Within a mean-field microkinetic model on RPBE//rev-vdW-DF2 (worse than guessing on published processes), Rh thermal ALD on Rh(100) with Rh(C<sub>2</sub>H<sub>4</sub>)<sub>2</sub>(acac) as precursor and Al(CH<sub>3</sub>)<sub>3</sub> as co-reactant (doses: 10 Pa for 2 s then 100 Pa for 10 s, with 5 s purges, acac: acetylacetonate) (remark: this model missed its lab check; the model has no sink for the precursor's carbon, so any that stays limits growth; saturation is unsure, as dense layers rebuild the surface; no growth of Rh, with solid C favoured; that may be false, as this functional puts deposition too far uphill) is found to have a net number of Rh atoms deposited per unit area per cycle at 100 °C of 0.00 atoms/nm², a net number of Rh atoms deposited per unit area per cycle at 200 °C of 0.00 atoms/nm², a net number of Rh atoms deposited per unit area per cycle at 300 °C of 0.00 atoms/nm² and a net number of Rh atoms deposited per unit area per cycle at 400 °C of 0.00 atoms/nm².